DFT results

We ran HSE06 on a Si dangling bond (backed by three O) with added Br near the interface of SiO2 on Si(001) (a-SiO₂ side of interface 1, d = 3.1 Å) (remark: one site in one model) and found that its net spin magnetic moment in charge state 0 is 0.00 μB, its shortest interatomic distance from the Br atom to a bonded neighbour, Si, charge state 0 is 2.199 angstrom and its Q(Br) from IAO analysis, charge state 0 is -0.21 e.

When In-for-Se substitution in a freestanding 2H-phase MoSe₂ monolayer is calculated with HSE06 (remark: may be a broken-symmetry spin state; such sites, shapes and spins missed their lab check), the M_tot (spin only, q = 0) is 1 μB.

We ran HSE06 on H_i near the a-HfO₂/a-InGa₃Zn₂O₈ interface (site in a-HfO₂ at 3.4 Å from interface no. 2, bound to 1 O in the +1 state and to 2 Hf in the -1 state) (remark: one site in one model) and found that its net spin magnetic moment in charge state 0 is 1 μB, its shortest interatomic distance from the H atom to a bonded neighbour, Hf, charge state 0 is 2.218 angstrom, its Q(H) from IAO analysis, charge state 0 is 0.01 e and its largest Hirshfeld-projected spin on any one atom, an H atom, charge state 0 is 0.35 μB.

When Ag adsorbed on free-standing single-layer 2H-WSe₂ is calculated with HSE06 (remark: such sites, shapes and spins missed their lab check), the M_tot (spin only, q = +1) is 0.0 μB, the nearest-neighbor Ag–Se distance in charge state +1 is 2.78 angstrom, the perpendicular height of the Ag atom above the sheet's outermost atomic plane for q = +1 is 2.02 angstrom, the Ag Bader charge, charge state +1 is 0.54 e, the M_tot (spin only, q = 0) is 1 μB and the nearest-neighbor Ag–Se distance in charge state 0 is 3.01 angstrom.

When H at an interstitial site near the interface between HfO₂/SiO₂ and strained Si₀.₇₅Ge₀.₂₅(001) (in-plane lattice parameter of Si) (in the Si₀.₇₅Ge₀.₂₅ layer, 0.4 Å from its lower (001) boundary with SiO₂ (interface 4), +1 state bonded to 2 Si, -1 state to 1 Si) is calculated with HSE06 (remark: one site in one model; its depth differs with its charge), the net spin magnetic moment in charge state -1 is 0.00 μB, the shortest interatomic distance from the H atom to a bonded neighbour, Si, charge state -1 is 1.462 angstrom and the Q(H) from IAO analysis, charge state -1 is -0.16 e.

When oxygen-vacancy–chlorine complex near the interface of an amorphous SiO₂ film on amorphous InGaZnO₄ (a-InGaZnO₄ side of interface 1, d = 2.2 Å) is calculated with HSE06 (remark: one site in one model), the net spin magnetic moment in charge state +1 is 0.00 μB, the shortest interatomic distance from the Cl atom to a bonded neighbour, Zn, charge state +1 is 2.426 angstrom and the Q(Cl) from IAO analysis, charge state +1 is -0.30 e.

We ran HSE06 on the O3≡Si• center with its central Si replaced by P near the polar-face 4H-SiC/SiO₂ interface (4.6 Å into the amorphous SiO₂ from interface 1, the Si face (0001) of 4H-SiC against SiO₂) (remark: one site in one model) and found that its net spin magnetic moment in charge state 0 is 0.00 μB, its shortest interatomic distance from the P atom to a bonded neighbour, O, charge state 0 is 1.603 angstrom and its Q(P) from IAO analysis, charge state 0 is 1.30 e.

We ran HSE06 on a complex of one oxygen vacancy and one added hydrogen atom near the boundary between an amorphous Al₂O₃ film and bixbyite-phase In₂O₃(001) (a-Al₂O₃ side of interface 1, d = 0.1 Å) (remark: one site in one model; the passivant doesn't stay bonded at the defect) and found that its net spin magnetic moment in charge state +2 is 1 μB, its shortest interatomic distance from the H atom to a bonded neighbour, O, charge state +2 is 0.986 angstrom, its Q(H) from IAO analysis, charge state +2 is 0.38 e and its largest Hirshfeld-projected spin on any one atom, an In atom, charge state +2 is 0.29 μB.

We ran rev-vdW-DF2 on r2SCAN+rVV10 geometries on one H atom interacting with a free-standing 1H-WS₂ monolayer containing one V_S on its top face (where it lands from above) and found that its total spin magnetic moment is 1 μB.

We ran HSE06 on V_O near the SiO₂/GaN interface on the polar faces of GaN (0.7 Å into amorphous SiO₂ from interface 1 (Ga face, (0001), of GaN), site bonded to 2 Ga + 1 Si) (remark: one site in one model) and found that its net spin magnetic moment in charge state -2 is 0.00 μB and its shortest distance between neighboring atoms across the vacancy, Si-Ga, charge state -2 is 2.44 angstrom.

We ran HSE06 on Se_ad on free-standing puckered single-layer SnSe (remark: such sites, shapes and spins missed their lab check) and found that its M_tot (spin only, q = +2) is 0.0 μB, its M_tot (spin only, q = +1) is 1 μB, its M_tot (spin only, q = 0) is 0.0 μB, its M_tot (spin only, q = -1) is 1 μB and its M_tot (spin only, q = -2) is 0.0 μB.

We ran HSE06 on Ag on Pd's site beside a vacancy of Se in free-standing monolayer PdSe2 (pentagonal) (remark: such sites, shapes and spins missed their lab check) and found that its M_tot (spin only, q = -1) is 0.0 μB, its nearest-neighbor Ag–Se distance in charge state -1 is 2.51 angstrom and its Ag Bader charge, charge state -1 is 0.31 e.